- TiSeTe (P63mc): BEEF-vdW mean atomic volume 27.0 Å^3/atom
- LaCr2Si2C (P4/mmm), +1% uniaxial strain along [001], other dimensions held: DFT (PBEsol) lowest zone-centre optic mode frequency (negative when imaginary) 163.1 1/cm
- TiTaAuC (R3m): PET-MAD-S 1.6 (machine-learned potential) lowest zone-centre optic mode frequency (negative when imaginary) 77.02 1/cm
- Li2Al2Te3Se (C2): hybrid DFT (HSE06) frequency of the highest optical mode at Γ in the computed cell 359.5 1/cm, E_mix (ref. LiAlSe2 and LiAlTe2, both I-42d) 8.448 meV/atom
- MgAgF4 (P21/c): DFT (LDA) (remark: without LO-TO splitting) ω_max(Γ) 500 1/cm
- Na5HBr3F (Cm): PBEsol+D3(BJ) formation enthalpy -1.73 eV per atom
- HfCoNiSi3 (R3m), at 4 GPa: DFT (r2SCAN) (remark: without LO-TO splitting) ω_max(Γ) 361 1/cm
- ordered HgS0.75Se0.125Te0.125 (R3m), on the lattice of Cd8S6SeTe: hybrid DFT (HSE06) computed electronic band gap 0.00 eV